Calculated properties

PtAu2Zn3 in P4/mmm; WC; density of states N(E) averaged over approximately E_F ± 0.2 eV: 0.297 states/eV per atom
TiMoC in No. 166; DFT-HSE06; density of states N(E) averaged over approximately E_F ± 0.2 eV: 0.593 states/eV per atom
Cr3Si-type Nb₃Sb, pressurized to 4 GPa; OFR2 (remark: doubtful); density of states N(E) averaged over approximately E_F ± 0.2 eV: 0.553 states/eV per atom
LiMoOsAl in No. 216, +2.4% (001) biaxial strain; DFT-PBEsol; density of states N(E) averaged over approximately E_F ± 0.2 eV: 0.131 states/eV per atom; total energy per atom referenced to zero strain: 12.89 meV/atom; half-trace of the in-plane stress tensor (compression negative): 6.272 GPa
Ge₃SSe₅ in No. 156, in the Sn₃SSe₅ lattice; DFT (LDA); density of states N(E) averaged over approximately E_F ± 0.2 eV: 0.459 states/eV per atom
Ti2MoGe2 in C2/m; r2SCAN+SOC; density of states N(E) averaged over approximately E_F ± 0.2 eV: 0.620 states/eV per atom
TaWRu₄Pt₂ in No. 12; r2SCAN+SOC; density of states N(E) averaged over approximately E_F ± 0.2 eV: 0.667 states/eV per atom
Ta₂WRh in No. 225; rMS-RPBEl; density of states N(E) averaged over approximately E_F ± 0.2 eV: 0.892 states/eV per atom; Fermi-surface average of v_F: 3.731 10⁵ m/s
HfZrZnAg in No. 99; DFT-PBEsol; density of states N(E) averaged over approximately E_F ± 0.2 eV: 0.433 states/eV per atom; Fermi-surface average of v_F: 4.605 10⁵ m/s; polycrystalline shear modulus in the Voigt-Reuss-Hill approximation: 35.70 GPa; E_VRH: 97.36 GPa; c11: 154.7 GPa; c12: 92.29 GPa
Ca₃Mg₂Al in No. 123; DFT-r2SCAN; density of states N(E) averaged over approximately E_F ± 0.2 eV: 0.635 states/eV per atom; Drude plasma energy ħω_p averaged over directions: 4.801 eV; ab-plane unscreened plasma frequency: 4.869 eV; Drude ħω_p (c-axis component): 4.662 eV; mean ρ_0 × λ over crystal directions: 14.47 10⁻¹⁶ Ω m²; basal-plane ρλ: 14.04 10⁻¹⁶ Ω m²
SrLa in No. 187, in the CaLa lattice; rSCAN; density of states N(E) averaged over approximately E_F ± 0.2 eV: 1.546 states/eV per atom; Fermi-surface average of v_F: 2.520 10⁵ m/s
In₂SnPb in No. 119; r2SCAN+rVV10; density of states N(E) averaged over approximately E_F ± 0.2 eV: 0.517 states/eV per atom
Ta₂Au in No. 69, in the Ta₂Pd lattice; DFT-r2SCAN; density of states N(E) averaged over approximately E_F ± 0.2 eV: 0.612 states/eV per atom; Fermi-surface average of v_F: 5.265 10⁵ m/s
Mn₂OsSn in No. 216; DFT (LDA) (remark: doubtful); density of states N(E) averaged over approximately E_F ± 0.2 eV: 0.474 states/eV per atom; Fermi-surface average of v_F: 2.452 10⁵ m/s; spin polarization ratio near the Fermi energy: 83.09 %; maximum local spin moment: 2.678 μB
Hf₃Bi in No. 223; DFT (LDA); density of states N(E) averaged over approximately E_F ± 0.2 eV: 1.217 states/eV per atom
La2ScAu in P4mm; vdW-DF; density of states N(E) averaged over approximately E_F ± 0.2 eV: 1.534 states/eV per atom; Fermi-surface average of v_F: 2.588 10⁵ m/s